Relaxed structures from a DFT study of these cases:
- N on O's site with added F near the interface of amorphous Al2O3 on amorphous InGaZnO4
- N on O's site near the interface of amorphous Al2O3 on amorphous InGaZnO4

They can include metastable forms and reference structures, such as a clean host or a free molecule. Learned potentials proposed many of the starting structures, and made any amorphous part.

A periodic cell (Al52Ga20In20NO157Zn20, charge +3), relaxed in r2SCAN:
270
Lattice="11 0 0 0 11 0 0 0 25.6374" pbc="T T T"
Ga 8.279 3.74 0.3
O 7.572 9.481 0.27
O 0.279 9.897 0.258
In 2.574 3.95 0.431
Zn 6.897 0.256 0.595
Zn 3.51 0.585 0.653
O 5.68 7.216 0.691
Ga 5.713 5.32 1.045
In 10.896 6.121 1.02
In 3.554 7.467 1.097
In 9.41 9.076 1.094
O 5.869 3.217 1.166
O 8.967 5.287 1.156
O 1.376 7.666 1.206
O 3.85 5.34 1.37
O 9.065 2.628 1.594
Zn 10.971 2.857 1.585
O 3.342 9.869 1.605
O 0.408 0.947 1.748
O 3.014 2.216 1.675
Zn 1.476 9.617 1.826
O 0.969 4.466 2.052
O 5.918 0.296 2.359
Ga 5.883 2.116 2.566
O 9.777 7.493 2.568
O 8.893 10.482 2.624
O 6.465 5.568 2.819
Zn 8.519 5.854 3.007
Ga 10.451 0.273 3.149
O 4.244 7.676 3.116
In 4.383 9.844 3.39
Ga 2.891 2.108 3.475
Zn 8.902 2.85 3.473
O 0.527 9.694 3.564
Ga 1.623 4.867 3.679
O 4.653 2.752 3.845
Zn 5.05 4.721 3.847
O 7.204 2.127 3.906
Ga 10.857 7.936 3.996
O 1.084 6.551 4.197
In 7.435 10.9 4.164
O 3.125 0.465 4.305
In 6.064 7.276 4.27
O 9.543 4.437 4.377
O 6.122 9.319 4.354
O 10.16 1.441 4.534
O 1.674 3.137 4.482
O 3.289 5.208 4.525
Zn 2.954 7.191 4.485
O 8.004 6.838 4.929
Zn 1.704 10.295 5.058
O 3.078 8.955 5.232
Ga 5.858 2.544 5.424
Zn 10.87 3.24 5.421
O 6.228 4.33 5.487
O 6.152 0.777 5.791
O 10.663 8.109 5.824
O 8.567 10.217 5.838
In 8.303 4.964 5.984
Zn 4.057 0.555 6.065
O 4.974 6.783 6.063
In 2.948 4.182 6.362
O 4.132 2.444 6.511
In 8.648 8.177 6.621
In 9.93 0.62 6.678
O 0.814 10.666 6.71
O 0.939 4.431 6.867
Zn 0.337 6.3 6.873
O 9.763 2.745 7.004
In 3.989 8.292 7.049
O 9.438 6.227 7.348
Ga 0.528 8.97 7.34
O 4.549 10.299 7.346
Zn 5.689 5.446 7.355
O 1.765 7.613 7.6
In 6.727 10.748 7.59
O 6.955 8.638 7.71
O 7.404 4.471 7.816
O 4.077 4.489 8.095
O 8.573 0.508 8.3
O 6.115 1.872 8.535
Ga 4.429 2.633 8.509
O 10.077 8.896 8.458
In 8.103 2.634 8.567
In 0.194 3.389 8.69
O 3.417 1.107 9.016
Zn 8.481 5.602 9.039
O 0.037 1.29 9.132
O 4.001 8.511 9.13
O 5.859 6.214 9.194
Ga 4.202 10.404 9.257
Zn 2.195 7.568 9.58
O 9.44 3.97 9.679
In 6.352 8.195 9.676
O 6.034 10.413 9.729
Zn 1.702 0.757 9.824
O 1.676 4.001 9.981
Ga 9.98 7.971 10.085
Ga 4.665 5.215 10.152
O 8.302 7.12 10.229
In 9.569 0.264 10.282
O 1.664 9.751 10.327
O 4.526 3.351 10.37
O 0.451 6.922 10.366
Zn 6.159 1.324 10.503
O 8.048 1.759 10.573
O 3.228 6.352 10.705
Ga 2.845 3.113 11.176
O 9.695 9.409 11.238
O 3.638 10.212 11.209
N 2.512 9.504 11.334
O 2.141 1.502 11.564
In 1.113 5.365 11.645
In 9.18 3.04 11.729
O 5.785 8.404 11.748
O 5.478 5.733 11.947
Ga 4.365 7.23 11.941
Zn 7.511 6.397 12.002
O 10.142 0.993 12.245
O 5.444 1.102 12.25
O 0.033 3.61 12.341
Zn 5.445 10.198 12.385
O 8.201 4.694 12.485
O 2.767 4.277 12.588
Ga 0.863 1.348 12.84
Ga 9.778 9.054 13.053
O 8.31 7.842 13.205
O 3.33 7.649 13.34
Ga 2.13 9.149 13.279
Zn 4.411 4.712 13.392
O 0.45 8.312 13.464
O 0.329 5.694 13.615
Ga 6.098 1.97 13.683
O 7.959 2.206 13.738
O 1.479 10.841 13.78
O 5.955 3.771 14.012
Al 10.997 4.031 14.143
Al 7.769 4.142 14.095
O 6.373 10.155 14.172
Ga 7.068 8.481 14.346
O 0.536 2.272 14.398
O 9.461 10.018 14.598
Al 0.495 7.017 14.695
In 9.418 1.132 14.855
O 9.374 3.892 14.962
O 7.414 5.685 15.036
O 3.031 9.308 15.057
O 4.105 5.75 15.19
Al 3.622 7.6 15.226
O 5.65 7.644 15.305
O 5.39 1.477 15.369
Al 1.893 10.554 15.518
O 1.97 6.818 15.586
O 3.072 3.41 15.707
Al 5.768 5.766 15.819
O 10.131 7.331 15.781
Al 6.218 10.971 15.753
O 0.743 4.302 15.881
Al 2.47 5.087 15.968
Al 1.362 2.558 16.059
Al 8.567 6.525 16.135
O 7.987 8.348 16.163
Al 9.788 9.104 16.182
O 7.874 0.34 16.283
O 2.229 1.059 16.265
O 0.455 9.797 16.297
Al 4.59 2.79 16.353
O 10.468 1.933 16.614
Al 9.649 3.567 16.756
O 5.674 4.188 16.755
O 5.485 9.804 16.833
Al 6.363 8.229 17.015
O 8.86 5.172 17.246
O 7.965 2.864 17.305
O 3.933 7.722 17.279
O 6.66 6.429 17.385
Al 7.174 4.395 17.676
O 2.711 10.262 17.715
Al 7.862 1.198 17.829
O 2.483 5.272 17.755
O 4.285 1.997 17.888
Al 4.129 9.374 17.865
O 1.526 2.65 18.016
Al 0.989 9.678 17.993
Al 2.629 1.128 18.112
Al 2.687 6.924 18.301
O 10.072 9.162 18.346
O 10.3 3.582 18.506
O 1.325 8.032 18.479
O 6.435 0.567 18.644
Al 10.85 1.839 18.626
Al 1.157 4.362 18.623
O 6.725 8.533 18.737
O 0.808 0.246 18.806
O 9.274 0.89 18.815
O 0.114 5.808 18.841
Al 9.446 5.115 19.194
Al 7.185 6.828 19.207
Al 10.682 7.498 19.202
O 8.932 6.909 19.285
O 7.416 4.828 19.37
Al 5.087 1.58 19.454
O 4.521 9.394 19.641
Al 9.445 10.33 19.607
Al 6.344 10.018 19.803
O 3.315 0.972 19.863
O 3.397 6.793 19.921
O 1.871 4.283 20.315
O 0.434 1.95 20.419
O 5.962 2.86 20.442
O 5.9 6.45 20.382
O 7.971 10.193 20.495
Al 0.941 0.227 20.685
Al 4.791 7.821 20.75
Al 6.115 4.678 20.81
O 2.07 9.808 20.841
O 5.539 0.413 20.876
O 9.734 4.791 20.916
O 0.098 7.54 20.936
Al 3.737 10.563 20.922
O 10.436 10.34 21.026
Al 2.916 5.525 21.052
Al 1.278 3.036 21.445
O 6.151 8.84 21.473
O 4.345 4.626 21.645
Al 1.649 8.21 21.749
Al 6.58 1.708 21.801
Al 0.012 5.851 21.779
O 3.57 8.221 22.036
O 1.768 6.305 22.142
Al 7.567 9.652 22.128
O 8.255 2.374 22.234
O 7.174 4.889 22.307
Al 8.869 4.226 22.371
O 0.952 0.494 22.508
O 2.655 2.493 22.502
O 0.357 3.974 22.59
O 3.837 10.964 22.743
Al 10.585 10.249 22.832
Al 4.119 3.396 22.901
O 6.972 0.137 23.008
O 9.037 9.105 22.977
O 5.594 2.434 23.115
O 9.763 5.984 23.077
Al 2.426 0.874 23.282
O 0.746 8.875 23.266
Al 6.571 5.787 23.714
O 5.007 6.453 23.681
Al 4.119 7.92 23.661
Al 5.32 10.846 23.715
Al 8.687 1.725 23.845
Al 9.25 7.498 23.751
O 9.98 0.529 24.187
O 9.296 3.557 24.214
O 7.565 7.192 24.218
Al 0.087 3.911 24.288
O 5.335 9.15 24.268
O 4.059 3.49 24.678
O 2.803 8.053 24.81
O 2.122 0.532 24.947
Al 5.707 2.655 25
Al 1.03 8.41 24.999
O 6.696 4.63 25.102
O 0.998 5.145 25.133
O 5.169 0.829 25.218
O 7.488 1.961 25.16
O 10.252 7.678 25.225
Al 6.533 8.244 25.218
O 0.576 2.569 25.329
Al 0.418 0.727 25.485

A periodic cell (Al52Ga20In20NO157Zn20, charge +4, net moment 1 μB), relaxed in HSE06:
270
Lattice="11 0 0 0 11 0 0 0 25.6374" pbc="T T T"
Ga 8.287 3.745 0.288
O 7.562 9.458 0.277
O 0.247 9.886 0.253
In 2.582 3.952 0.42
Zn 6.871 0.231 0.564
Zn 3.491 0.593 0.623
O 5.666 7.231 0.694
Ga 5.702 5.337 1.035
In 10.901 6.114 0.99
In 3.547 7.466 1.077
In 9.396 9.06 1.081
O 5.855 3.219 1.167
O 8.984 5.287 1.159
O 1.372 7.659 1.189
O 3.84 5.348 1.36
O 9.068 2.652 1.599
Zn 10.977 2.845 1.552
O 3.325 9.882 1.599
O 0.392 0.93 1.735
O 2.986 2.22 1.673
Zn 1.462 9.62 1.797
O 0.966 4.462 2.048
O 5.908 0.288 2.345
Ga 5.889 2.101 2.548
O 9.778 7.495 2.562
O 8.891 10.453 2.635
O 6.443 5.599 2.822
Zn 8.505 5.874 2.981
Ga 10.442 0.259 3.135
O 4.237 7.69 3.103
In 4.396 9.849 3.339
Ga 2.902 2.091 3.469
Zn 8.89 2.837 3.472
O 0.529 9.684 3.55
Ga 1.649 4.866 3.65
O 4.659 2.733 3.828
Zn 5.058 4.7 3.845
O 7.198 2.091 3.893
Ga 10.871 7.925 3.973
O 1.103 6.546 4.159
In 7.441 10.882 4.165
O 3.138 0.445 4.291
In 6.049 7.293 4.26
O 6.106 9.328 4.327
O 9.511 4.413 4.407
O 10.168 1.426 4.522
O 1.688 3.138 4.472
O 3.292 5.194 4.529
Zn 2.96 7.188 4.472
O 7.974 6.846 4.925
Zn 1.711 10.276 5.035
O 3.072 8.934 5.255
Ga 5.857 2.519 5.409
Zn 10.855 3.229 5.421
O 6.232 4.3 5.468
O 6.201 0.771 5.808
O 10.654 8.076 5.795
O 8.587 10.196 5.818
Zn 4.096 0.521 6.045
In 8.267 4.986 5.967
O 4.993 6.792 6.052
In 2.932 4.104 6.314
O 4.142 2.401 6.476
In 8.658 8.17 6.612
In 9.926 0.594 6.672
O 0.79 10.628 6.675
O 0.947 4.398 6.859
Zn 0.332 6.262 6.915
O 9.8 2.694 7.018
In 4.013 8.291 7.036
O 9.426 6.216 7.322
Ga 0.515 8.936 7.299
O 4.579 10.281 7.334
Zn 5.659 5.414 7.362
O 1.741 7.59 7.591
In 6.739 10.738 7.607
O 6.986 8.634 7.712
O 7.413 4.456 7.788
O 4.046 4.445 8.008
O 8.581 0.503 8.29
O 10.085 8.86 8.434
O 6.127 1.887 8.548
Ga 4.437 2.632 8.505
In 8.114 2.625 8.561
In 0.19 3.353 8.7
O 3.433 1.095 8.998
Zn 8.49 5.586 9.027
O 0.07 1.265 9.123
O 3.996 8.506 9.093
O 5.843 6.194 9.189
Ga 4.21 10.392 9.248
Zn 2.192 7.549 9.567
O 9.438 3.951 9.659
In 6.353 8.173 9.659
O 6.04 10.397 9.7
Zn 1.731 0.745 9.847
O 1.637 4.016 9.979
Ga 9.978 7.974 10.084
Ga 4.696 5.236 10.235
O 8.307 7.109 10.217
In 9.605 0.274 10.286
O 4.489 3.386 10.34
O 1.727 9.729 10.329
O 0.442 6.917 10.368
Zn 6.204 1.286 10.502
O 8.087 1.752 10.559
O 3.256 6.39 10.713
Ga 2.819 3.146 11.165
O 9.708 9.415 11.232
O 3.675 10.21 11.209
N 2.534 9.582 11.373
O 2.14 1.532 11.572
In 1.081 5.371 11.66
O 5.789 8.412 11.703
In 9.179 3.027 11.753
O 5.485 5.747 11.976
Zn 7.547 6.409 12.027
Ga 4.381 7.25 11.962
O 10.179 1.003 12.213
O 5.508 1.096 12.254
O 0.012 3.638 12.351
Zn 5.473 10.193 12.415
O 8.199 4.683 12.489
O 2.77 4.321 12.559
Ga 0.879 1.34 12.864
Ga 9.783 9.068 13.06
O 8.303 7.878 13.209
Ga 2.135 9.154 13.317
Zn 4.4 4.709 13.43
O 3.357 7.68 13.357
O 0.452 8.322 13.477
O 0.322 5.706 13.625
Ga 6.122 1.971 13.698
O 7.986 2.205 13.75
O 1.5 10.847 13.806
O 5.967 3.769 14.012
Al 7.774 4.153 14.108
Al 10.989 4.041 14.155
O 6.374 10.153 14.202
O 0.527 2.282 14.401
Ga 7.095 8.495 14.397
O 9.466 10.033 14.609
Al 0.492 7.022 14.709
In 9.405 1.138 14.905
O 9.371 3.907 14.98
O 7.42 5.699 15.044
O 3.029 9.309 15.08
O 4.114 5.761 15.203
Al 3.626 7.606 15.249
O 5.661 7.65 15.328
O 5.395 1.486 15.374
O 1.973 6.819 15.585
Al 1.904 10.559 15.552
O 3.08 3.424 15.708
Al 5.776 5.777 15.833
O 10.122 7.337 15.788
Al 6.21 10.979 15.776
O 0.75 4.31 15.881
Al 2.47 5.095 15.981
Al 1.361 2.572 16.062
Al 8.559 6.532 16.166
O 7.99 8.361 16.186
Al 9.798 9.105 16.192
O 7.864 0.356 16.299
O 2.23 1.078 16.271
O 0.456 9.801 16.307
Al 4.593 2.8 16.362
O 10.464 1.944 16.619
Al 9.647 3.574 16.771
O 5.683 4.197 16.759
O 5.484 9.809 16.852
Al 6.356 8.232 17.035
O 7.968 2.872 17.324
O 8.861 5.175 17.263
O 3.929 7.728 17.288
O 6.676 6.435 17.391
Al 7.176 4.401 17.688
O 2.704 10.271 17.701
Al 7.859 1.209 17.847
O 2.475 5.281 17.762
O 4.286 2.008 17.893
Al 4.12 9.38 17.871
O 1.524 2.658 18.019
Al 0.985 9.682 18.002
Al 2.629 1.141 18.113
Al 2.683 6.929 18.311
O 10.074 9.165 18.347
O 10.307 3.591 18.512
O 1.325 8.04 18.491
Al 10.854 1.846 18.631
Al 1.154 4.367 18.631
O 6.432 0.576 18.656
O 0.807 0.249 18.81
O 9.278 0.895 18.816
O 6.706 8.526 18.755
O 0.115 5.814 18.857
Al 9.448 5.125 19.198
Al 7.185 6.827 19.221
Al 10.681 7.504 19.209
O 8.931 6.914 19.282
O 7.404 4.84 19.38
Al 5.083 1.585 19.458
O 4.512 9.405 19.644
Al 9.445 10.335 19.603
Al 6.336 10.023 19.81
O 3.32 0.973 19.857
O 3.402 6.794 19.924
O 1.875 4.287 20.32
O 0.441 1.952 20.419
O 5.903 6.459 20.403
O 5.949 2.87 20.451
O 7.97 10.193 20.486
Al 0.933 0.228 20.686
Al 4.791 7.831 20.747
Al 6.109 4.686 20.822
O 2.066 9.816 20.849
O 5.538 0.424 20.884
O 9.725 4.8 20.918
O 0.091 7.547 20.941
Al 3.731 10.569 20.918
O 10.431 10.341 21.022
Al 2.915 5.532 21.056
Al 1.278 3.041 21.442
O 6.141 8.864 21.475
O 4.339 4.635 21.666
Al 1.642 8.212 21.745
Al 6.576 1.724 21.796
Al 0.007 5.855 21.77
O 3.565 8.218 22.033
O 1.759 6.31 22.136
Al 7.566 9.664 22.119
O 8.246 2.387 22.235
O 7.168 4.89 22.32
Al 8.867 4.235 22.373
O 0.934 0.494 22.507
O 2.644 2.493 22.511
O 0.346 3.972 22.581
O 3.827 10.97 22.736
Al 10.575 10.246 22.823
Al 4.114 3.388 22.9
O 6.984 0.151 23.009
O 9.028 9.106 22.971
O 5.585 2.425 23.12
O 9.762 5.983 23.075
Al 2.41 0.867 23.272
O 0.735 8.874 23.264
Al 6.57 5.792 23.72
O 5.021 6.487 23.714
Al 9.25 7.5 23.739
Al 4.117 7.942 23.656
Al 5.32 10.865 23.689
Al 8.665 1.718 23.835
O 9.961 0.526 24.179
O 9.291 3.557 24.218
O 7.57 7.192 24.218
Al 0.084 3.892 24.274
O 5.333 9.172 24.261
O 4.06 3.49 24.678
O 2.8 8.066 24.809
O 2.099 0.512 24.933
Al 5.704 2.652 25
Al 1.022 8.413 24.988
O 6.697 4.647 25.122
O 0.999 5.11 25.137
O 5.163 0.829 25.209
O 7.482 1.967 25.164
O 10.248 7.671 25.221
Al 6.518 8.237 25.197
O 0.567 2.55 25.312
Al 0.396 0.715 25.46

A periodic cell (Al52Ga20In20NO157Zn20, charge +3, net moment 2 μB), relaxed in r2SCAN:
270
Lattice="11 0 0 0 11 0 0 0 25.6374" pbc="T T T"
O 0.277 9.912 0.23
Ga 8.307 3.716 0.306
O 7.579 9.432 0.263
In 2.563 3.903 0.466
Zn 6.953 0.216 0.619
Zn 3.537 0.554 0.629
O 5.757 7.146 0.772
Ga 5.673 5.209 1.034
In 9.441 9.056 1.04
O 9.001 5.273 1.119
In 10.963 6.117 1.069
In 3.534 7.44 1.074
O 1.376 7.718 1.125
O 5.834 3.128 1.162
O 3.832 5.335 1.294
O 3.381 9.809 1.498
O 3.082 2.179 1.638
O 9.093 2.605 1.58
O 0.431 0.962 1.738
Zn 10.996 2.884 1.65
Zn 1.517 9.674 1.778
O 0.941 4.482 2.17
O 5.889 0.193 2.371
O 9.793 7.487 2.493
O 8.87 10.518 2.505
Ga 5.809 2.038 2.567
O 6.426 5.321 2.799
Zn 8.639 5.725 2.989
O 4.269 7.702 3.04
Ga 10.442 0.247 3.096
Ga 2.827 1.975 3.421
Zn 8.824 2.789 3.449
In 4.311 9.868 3.355
O 0.55 9.732 3.492
O 1.365 6.772 3.743
In 6.159 7.185 3.791
Ga 10.976 7.945 3.832
O 7.156 2.012 3.857
O 4.605 2.581 3.894
Ga 1.516 4.914 3.89
Zn 5.075 4.566 4.005
O 2.953 0.312 4.133
In 7.415 10.864 4.105
O 9.454 4.378 4.307
O 10.176 1.471 4.448
O 1.688 3.015 4.38
O 6.086 9.228 4.413
O 3.324 5.102 4.596
Zn 3.142 7.082 4.566
O 7.991 6.72 4.724
Zn 1.738 10.076 5.066
O 3.225 8.89 5.239
Ga 5.668 2.243 5.484
Zn 10.958 3.199 5.45
O 8.838 10.143 5.465
O 6.21 4.035 5.595
O 10.691 8.122 5.615
O 5.191 6.722 5.718
O 0.91 4.954 5.811
O 6.407 0.653 5.901
In 8.299 4.825 5.972
In 8.675 8.17 6.188
In 2.746 3.963 6.326
In 5.036 8.688 6.287
In 9.884 0.672 6.41
O 4.045 2.204 6.588
Zn 0.228 6.526 6.599
O 0.908 10.719 6.758
O 9.643 2.868 6.915
Zn 2.497 0.974 7.084
Zn 5.663 5.385 7.099
O 1.383 2.571 7.187
O 9.33 6.326 7.218
O 6.956 8.731 7.309
O 4.547 10.243 7.533
O 1.491 7.603 7.632
In 6.64 10.889 7.821
O 7.392 4.511 7.887
O 8.6 0.656 8.03
O 4.07 4.42 8.008
Ga 0.752 9.254 7.95
Ga 4.383 2.558 8.47
In 8.104 2.671 8.537
O 6.057 1.811 8.714
O 10.082 9.107 8.734
In 0.195 3.064 8.797
O 5.729 6.396 8.85
Zn 8.707 5.577 8.941
O 3.253 1.057 9.045
Ga 3.687 10.142 9.116
Zn 1.914 7.02 9.328
In 6.691 8.158 9.343
O 1.907 9.726 9.396
O 10.785 1.185 9.696
O 9.504 3.923 9.676
Ga 4.619 5.244 9.768
O 7.173 10.11 9.802
O 1.65 3.96 10.001
O 4.7 8.931 10.027
In 9.123 10.91 10.02
Zn 1.492 0.517 10.101
O 8.348 7.053 10.2
Ga 9.991 7.995 10.246
O 4.547 3.381 10.329
O 3.301 6.386 10.366
O 0.319 6.769 10.441
O 7.98 1.747 10.567
Zn 6.062 1.817 10.72
Ga 2.838 3.056 11.154
Ga 4.435 7.634 11.314
O 9.819 9.424 11.425
O 2.144 1.425 11.661
In 9.204 2.882 11.742
In 1.003 5.236 11.697
O 5.507 6.109 11.682
Zn 7.546 6.33 11.96
N 2.524 8.094 12.152
O 5.172 1.37 12.349
O 0.021 3.512 12.381
O 8.205 4.621 12.425
O 2.806 4.306 12.482
O 2.486 6.996 12.749
O 5.119 8.677 12.698
Zn 5.207 10.543 12.683
O 10.024 1.09 12.837
Ga 0.845 1.44 12.992
Zn 4.413 5.063 13.063
O 8.002 7.911 13.13
Ga 9.516 9.048 13.201
Ga 1.745 9.244 13.503
O 0.213 8.27 13.619
O 0.277 5.634 13.682
Ga 5.869 2.224 13.838
O 7.693 2.302 13.8
O 5.844 4.108 14.027
Ga 6.496 8.498 13.995
O 1.54 10.938 13.96
Al 7.841 4.152 14.078
Al 0.042 3.982 14.217
O 6.397 10.325 14.25
O 1.013 2.522 14.412
O 9.421 10.006 14.731
Al 0.396 6.936 14.802
In 9.252 1.131 14.857
O 9.409 3.724 14.923
O 2.998 9.116 14.93
O 7.511 5.655 15.052
O 4.019 5.798 15.077
O 5.621 7.576 15.372
O 5.309 1.553 15.473
Al 5.754 5.518 15.493
Al 3.628 7.537 15.547
O 1.926 6.812 15.624
Al 2.032 10.487 15.742
Al 6.209 0.033 15.846
O 3.07 3.469 15.858
O 10.104 7.274 15.903
O 0.663 4.326 16.045
Al 2.401 5.09 16.032
Al 1.415 2.556 16.142
Al 9.769 9.06 16.246
O 7.84 0.422 16.345
O 2.328 1.067 16.347
Al 8.486 6.577 16.289
O 8.052 8.377 16.342
O 0.501 9.711 16.335
Al 4.538 2.827 16.518
O 10.53 1.907 16.554
O 5.676 4.205 16.745
Al 9.728 3.563 16.762
O 5.455 9.768 16.824
Al 6.439 8.21 17.006
O 7.984 2.887 17.331
O 8.926 5.142 17.259
O 6.802 6.409 17.414
O 3.888 7.686 17.363
O 2.725 10.152 17.602
Al 7.205 4.451 17.655
O 2.478 5.273 17.81
Al 7.866 1.241 17.899
Al 4.175 9.335 17.946
O 4.278 2.017 18.022
Al 0.966 9.618 18.048
O 1.542 2.629 18.074
Al 2.627 1.11 18.195
Al 2.666 6.886 18.424
O 10.112 9.151 18.424
O 10.321 3.538 18.537
O 1.332 8.002 18.578
O 6.434 0.541 18.673
Al 10.88 1.814 18.657
Al 1.145 4.34 18.665
O 0.893 0.226 18.808
O 9.309 0.868 18.826
O 6.657 8.505 18.768
O 0.117 5.782 18.903
Al 9.443 5.073 19.221
Al 7.195 6.809 19.227
O 8.937 6.887 19.335
Al 10.674 7.466 19.276
O 7.436 4.787 19.384
Al 5.099 1.535 19.538
Al 9.449 10.318 19.647
O 4.508 9.358 19.693
O 3.319 0.875 19.909
Al 6.349 9.982 19.851
O 3.432 6.744 19.988
O 1.885 4.253 20.348
O 0.459 1.913 20.438
O 5.926 6.405 20.408
O 5.99 2.81 20.488
O 7.979 10.169 20.52
Al 0.974 0.194 20.714
Al 6.148 4.631 20.828
Al 4.827 7.77 20.79
O 5.55 0.363 20.919
O 9.753 4.737 20.941
O 2.063 9.75 20.86
O 0.096 7.497 21.001
O 10.453 10.335 21.048
Al 3.735 10.476 20.996
Al 2.94 5.473 21.108
Al 1.298 2.997 21.474
O 6.181 8.799 21.49
O 4.375 4.582 21.672
Al 6.607 1.658 21.848
Al 0.037 5.795 21.813
Al 1.655 8.172 21.792
O 3.605 8.222 22.05
O 1.796 6.28 22.177
Al 7.592 9.611 22.159
O 8.275 2.33 22.25
O 7.19 4.846 22.327
Al 8.879 4.189 22.394
O 0.986 0.474 22.518
O 2.692 2.453 22.495
O 0.405 3.956 22.62
O 3.854 10.916 22.789
Al 4.145 3.356 22.931
Al 10.607 10.233 22.858
O 6.986 0.088 23.028
O 9.063 9.067 22.989
O 5.615 2.39 23.14
O 9.78 5.926 23.101
Al 2.452 0.855 23.303
O 0.771 8.869 23.275
Al 6.588 5.734 23.738
O 5.028 6.412 23.706
Al 4.146 7.881 23.67
Al 9.268 7.451 23.759
Al 5.347 10.782 23.751
Al 8.715 1.709 23.867
O 10.004 0.519 24.181
O 9.311 3.529 24.214
O 7.582 7.141 24.221
Al 0.097 3.919 24.317
O 5.365 9.086 24.29
O 4.062 3.436 24.695
O 2.818 8.018 24.776
O 2.124 0.537 24.956
Al 5.717 2.593 25.016
Al 1.046 8.397 25.002
O 6.702 4.564 25.115
O 5.209 0.771 25.233
O 7.511 1.916 25.174
O 1.024 5.132 25.169
O 10.275 7.653 25.207
Al 6.553 8.172 25.25
O 0.582 2.579 25.354
Al 0.426 0.743 25.498
